monoclinic hafnium tungsten niobium silicide (HfWNb2Si4) (Pm) | LAK (remark: doubtful: it includes the strain energy of another functional's geometry) | formation energy from the elements -0.41 eV atom⁻¹